Simulation summary

MACE-MPA-0 (machine-learned potential) predicts that CeRuPO(1 0 0) surface (space group P4/nmm) (slab thickness = 4.0 Å) has a specific surface energy of 1.26 J/m^2.
PET-OMat-S (machine-learned potential) predicts that the (11-20) surface of InGaNAs (space group R3m) (5.6 Å film) (remark: doubtful: the cell's symmetry or starting geometry may have kept it from a lower structure) has a specific surface energy of 0.18 J/m^2.